DFT results

According to r²SCAN+rVV10, bis(ethylbenzene)molybdenum adsorbed on (0001)-oriented 4H-SiC whose topmost Si atoms each carry one chemisorbed H (0.98 nm² cell) (remark: not checked against measurements; a structure isn't fully relaxed; crowded by its periodic images; on the hexagonally stacked one of this polytype's two terraces) has a molecular adsorption energy (negative if bound) of -0.73 eV.